## rutile (O2Ti), point defect Ta_Ti, charge 0, spin 1/2, about C2v symmetry, nucleus: Ti with 6 O at 1.86 to 2.03 Å, 2.86 Å from the atom with the most spin, the lower in isotropic coupling's size of 2 such
HSE results
remark: not checked against measurements; the defect's images may have set the spin's place
⁴⁷Ti quadrupolar coupling constant: 21.1 MHz
EFG asymmetry parameter η: 0.00

## β-Si3N4(0001) with 6.0 NH2 and 6.0 NH per nm², band of the antisymmetric N-H stretch of weakly hydrogen-bonded NH2 bonded to Si (one mode per cell) at the reacting site after the step N-H* + Hf(NMe2)4 → N-Hf(NMe2)3* + HNMe2, 1.5 nm² cell
GGA-PBEsol results
remark: such values missed their lab check in r2SCAN+rVV10; the product may have lower forms
harmonic frequency ω: 3503 cm⁻¹

## non-crystalline In-Zn oxide of metal composition In:Zn = 5:1, Zn atom (bonded to 3 O; to 4 O without the defect; 3.85 Å from the defect) at an O vacancy (charge +2; the missing O was bonded to 2 In and 2 Zn; nearest metals Zn at 2.3 Å, In at 2.4 Å, In at 2.4 Å, Zn at 2.7 Å and In at 3.8 Å)
r²SCAN results
remark: such values missed their lab check; a learned potential made the glass
zinc-67 quadrupolar coupling C_Q: 56.1 MHz
EFG asymmetry parameter η: 0.07

## hexagonal Os (P63/mmc), point defect Zn_Os
PBEsol on r2SCAN geometries results
remark: not checked against measurements
Zn defect formation energy (reference: elemental bulk Zn): 1.23 eV

## CH3 adsorbed on a Ru(0001) slab already carrying 1.9 chd per nm², 1.59 nm² cell, chd: 1,3-cyclohexadiene
rev-vdW-DF2 results
total net Bader charge summed over the adsorbate atoms: -0.34 e
ΔWF on adsorption: -0.12 eV
harmonic ν_max of the adsorbate: 2776 cm⁻¹

## bare ZrO2(001) (monoclinic, rearranged, 5.6 HCl adsorbed per nm²), removal of one surface atom as H2O(g), 1.07 nm² cell
rev-vdW-DF2//r2SCAN+rVV10 results
remark: not checked against measurements; a rebuilt layer, which a real surface needn't reach; an upper bound
lowest removal energy found among the sites, with any ligands supplied by the surface: 1.40 eV

## hydroxylated α-Al2O3(0001) slab bearing 15.3 bridging OH per square nanometer of surface, band of the rock of CH3 bonded to N (mixed with the bend of OH bonded to two Al; the 2nd highest in wavenumber of 3 such; 2 modes per cell) at the reacting site before the step O-H* + O-SiMe2(NMe2)* → (O)2SiMe2* + HNMe2 (earlier: SiMe2(NMe2)2 binds at O-H and loses NMe2 as HNMe2), 1.4 nm² cell
GGA-PBEsol results
remark: not checked against measurements; rough, from few k-points
in-plane IR intensity per cell (x + y): 40 km/mol

## dissociation of [Pb(C2HO4)(H2O)2]⁺ into [Pb(C2O4)(H2O)2] and H⁺ in aqueous solution, ligand, in any protonation state: oxalate
ωB97M-V/SMD//B3LYP-D4 with no outer waters and a literature proton hydration energy results
remark: this method missed its lab check; the method's mean absolute error on like measurements is 4.1 log units
dissociation constant (pKa, 25 °C): -2.2
standard free energy of reaction (ΔG°_r, 25 °C): -12.6 kJ/mol

## surface reaction CH3CH(CH2)NC(CH3)NCH(CH3)CH3_ads → CH3CH(CH2)NC(CH2)NCH(CH3)CH3_ads + H_ads on NiSi(010) terminated by both Ni and Si atoms (axis convention b < a < c)
optB88-vdW//rev-vdW-DF2 results
remark: not checked against measurements; the surface itself rearranges
ΔE_rxn (species adsorbed separately): -0.16 eV

## amorphous oxide with a metal composition of In:Ga:Zn = 1:2:1, Ga atom (bonded to 5 O at 1.83 to 2.01 Å), defect-free, quenched sample 8
HSE06 on r2SCAN geometries results
remark: such values missed their lab check; a learned potential made the glass
⁷¹Ga QCC (C_Q): -8.9 MHz

## hexagonal La2O3, point defect F_O, on the O site with 6 La neighbours at a mean 2.73 Å, net spin 1 μB at charge 0 and 0 μB at charge -1, in a metastable form at charge -1
DD-r2SCAN + one-dimensional multiphonon theory with HSE06 coupling results
remark: from an extrapolated curve; such values missed their lab check badly, and real capture can be far faster
electron capture cross section by direct multiphonon emission at 300 K for the defect in charge state 0: 2.2e-14 cm²

## H* elimination from adsorbed Ni(iPr-amd)2 to give Ni(CH3CH(CH3)NC(CH3)NC(CH3)CH3)(iPr-amd)* on Al/Ni-terminated NiAl(110) precovered with 1.8 CH3CH(CH2)CH3/nm², 1.64 nm² cell, iPr-amd: N,N'-diisopropylacetamidinate
RPBE//rev-vdW-DF2 results
remark: the reactant is unbound in this method, so this means little
energy barrier for the surface reaction from the adsorbed initial state: 1.04 eV

## non-crystalline Ga-Zn oxide of metal composition Ga:Zn = 1:1, O atom (bonded to 2 Ga and 1 Zn; 3.10 Å from the defect) at an O vacancy holding one H (charge +1; as H on metal; the missing O was bonded to 1 Ga and 2 Zn; nearest metals Zn at 2.0 Å, Ga at 2.1 Å, Zn at 2.3 Å, Ga at 2.9 Å and Ga at 3.2 Å)
LAK on r2SCAN geometries results
remark: such values missed their lab check; a learned potential made the glass
¹⁷O quadrupole coupling constant (C_Q): 5.02 MHz

## Ir(111) clean surface, reaction CoCp2 → Co(C5H5)* + C5H5* (dissociative adsorption), 1.02 nm² cell
r2SCAN+rVV10 results
remark: this method missed its lab check on barriers; a higher saddle may lie on the way; the saddle covers only a later part of the step; the saddle covers only part of the step; the saddle may be that of another motion
reverse activation barrier Ea(rev): 2.89 eV

## reaction SiH3N(CH3)2* → N(CH3)2* + SiH3* on Si-terminated PtSi(011) (axes b < a < c) precovered with 3.8 CH3 per nm², 1.58 nm² cell
rev-vdW-DF2 results
remark: this method missed its lab check on clean surfaces' barriers; any barrier to entering the layer is left out
transition-state energy relative to the gas-phase reactant: -0.66 eV

## a single Bi adatom on bare β-Mo2N(001)
transition-state theory on r2SCAN+rVV10 with rev-vdW-DF2's prefactor results
remark: this method missed its lab check on barriers; the slab's magnetism may be an artefact
rate constant k_hop(25 °C) per path, easiest direction: 1.9e-14 s⁻¹
rate constant k_hop(100 °C) per path, easiest direction: 3.5e-09 s⁻¹
rate constant k_hop(250 °C) per path, easiest direction: 0.0035 s⁻¹
rate constant k_hop(400 °C) per path, easiest direction: 7.4 s⁻¹

## amorphous form of Ga2O3, Ga atom (bonded to 5 O; 3.06 Å from the defect) at an O vacancy holding one H (charge -1; as H on metal; the missing O was bonded to 3 Ga; nearest metals Ga at 1.9 Å, Ga at 1.9 Å, Ga at 2.0 Å, Ga at 2.6 Å and Ga at 3.2 Å)
LAK on r2SCAN geometries results
remark: such values missed their lab check; a learned potential made the glass; metals trap two of the electrons
⁷¹Ga QCC (C_Q): -15.6 MHz

## hexagonal Al3Ir (P63/mmc), free-standing [0001] nanowire (d = 0.98 nm), 38 atoms per repeat, as Al28Ir10, 300 K, current along the wire
RPBE on rescaled r2SCAN geometries results
remark: not checked against measurements; partly reconstructed from the ideal cut; run without spin, though it may be magnetic
ballistic Landauer conductance: 4.49 G₀
conductance per unit cross-section in the ballistic limit: 0.453 ×10¹⁵ S/m²
specific ballistic conductance (G/A) divided by its bulk value: 1.20
conductivity ratio σ/σ_bulk assuming equal, constant relaxation times: 0.789

## F-terminated m-HfO2(-111) (18.3 F nm⁻²), C atom (bonded to 2 H, C and Zn; C-C 1.53 Å, C-Zn 1.92 Å) of intact adsorbed ZnEt2, coverage 0.76 per nm²
r2SCAN+rVV10 results
remark: the surface is metastable, as it has a lower form; a bond of the surface opens
smallest bonded C–H distance: 1.09 Å
longest C–H bond length: 1.10 Å
height above the topmost non-hydrogen atom of the adsorbate-free surface: 2.6 Å

## gaseous MnEt(CO)5, name: pentacarbonyl(ethyl)manganese
G0W0@ωB97X-D3(BJ)//ωB97X-D3(BJ) results
remark: not checked against measurements
vertical ionization energy from occupied level 1 (counted from the HOMO, degenerate levels as one): 8.5 eV
vertical ionization energy from occupied level 2 (counted from the HOMO, degenerate levels as one): 9.0 eV
vertical ionization energy from occupied level 3 (counted from the HOMO, degenerate levels as one): 9.0 eV
vertical ionization energy from occupied level 4 (counted from the HOMO, degenerate levels as one): 12.2 eV
vertical ionization energy from occupied level 5 (counted from the HOMO, degenerate levels as one): 12.6 eV
vertical ionization energy from occupied level 6 (counted from the HOMO, degenerate levels as one): 14.0 eV

## 2H-AlN, point defect W_i, neutral
PBEsol (partly with r2SCAN force constants) + T-matrix results
remark: not checked against measurements; from a small supercell, whose images affect the defect strongly
f_res,min from the phonon scattering phase shifts, sharp or broad resonance: 4.5 THz

## gas-phase dissociative electron attachment e⁻ + Ti(SiMe3)(OMe)3 → Ti(SiMe3)(OMe)2 + OCH3⁻
B2GP-PLYP-D3(BJ)//ωB97X-D3(BJ) results
remark: not checked against measurements
thermochemical reaction threshold ΔE(0 K): 3.17 eV

## NiSi2, loosely packed step along the [11-2] direction on the (111) facet, fluorite structure, unreconstructed, terrace ending in a whole Si-Ni-Si layer, one layer high, from the vicinal (375) surface with terraces 9.5 Å wide, second lowest-energy edge termination in PBEsol at midway chemical potentials, whose least coordinated atom is Si with 5 neighbours, stoichiometric
r2SCAN+rVV10 on rescaled PBEsol geometries results
remark: such dipoles came out smaller than the few measured ones
step dipole moment per repeat unit (positive when it reduces the work function): -0.427 D

## amorphous oxide with a metal composition of In:Ga:Zn = 2:1:3, O atom (bonded to 2 In and 1 Ga at 1.87 to 2.15 Å), defect-free, quenched sample 5
r²SCAN results
remark: such values missed their lab check; a learned potential made the glass
¹⁷O quadrupole coupling constant (C_Q): 4.45 MHz
EFG asymmetry parameter η: 0.72